compound, symmetry, theory, volume [Å³ per atom]
Al4RuNi3, Im-3m, r2SCAN meta-GGA, 12.2
LiAuGa, F-43m, r2SCAN meta-GGA, 18.4
Ge2S3, Cc, r2SCAN+rVV10, 25.5
Li2PtP2, P4/mbm, r2SCAN meta-GGA, 14.9